First-principles data

## Hf3MoC4 (space group R-3m)
PBEsol results
lattice constant a: 3.204 Å
lattice constant c: 31.36 Å

## TiHf4C5(100) surface (space group C2/m), thickness t = 13.9 Å
PBE results
work function: 3.7 eV

## CdI2-type HfS2, two-dimensional structure, number of layers: 1
PBE+D3(BJ) results
cleavage energy: 0.4 J/m²

## W2GeSi3(110) surface (space group P4mm), thickness t = 9.2 Å
PBE results
mean distance to the nearest neighbour: 2.535 Å
distance between the film's outermost nuclei: 7.509 Å
shortest distance between two atoms: 2.463 Å

## Nb2TaCN2 (space group P3m1), molybdenum-on-niobium substitution (MoNb) (next to 6 N), 1 out of 8
PBEsol results
density of states within about 0.4 eV of the Fermi level: 0.305 states/eV per atom

## MoWGeSi3(010) surface (space group Amm2), thickness t = 9.1 Å
LDA results
work function: 4.6 eV

## L10 PtPd (space group P4/mmm)
PBE results
density of states within about 0.4 eV of the Fermi level: 1.582 states/eV per atom
energy of mixing from Pd and Pt in the Fm-3m structure: -24.91 meV/atom
Drude plasma energy (mean over directions): 7.392 eV
Drude plasma energy (in the basal plane): 7.533 eV
Drude plasma energy (along c): 7.102 eV
resistivity times mean free path, ρλ (mean over directions): 4.288 10⁻¹⁶ Ω m²

## Pt8Si3Ge (space group P4/mmm)
PET-OMAD-S (machine-learned potential) results
remark: doubtful
energy of mixing from Pt2Si and Pt2Ge in the I4/mmm structure: 5.108 meV/atom